DFT results

Task: estimate the DFT (PBE) result for PbHgSeTe in P4/mmm (at 6 GPa).
Answer: near-Fermi-level density of states (DOS, window half-width ≈ 0.2 eV) 0.228 states/eV per atom and Fermi velocity averaged over the Fermi surface 7.835 10⁵ m/s

Task: estimate the DFT (PBEsol) result for lithium zinc niobate (LiZnNbO4) in P4_122, #91 (uniaxial [001] strain of -0.8%).
Answer: mean ε_trans 0.305 %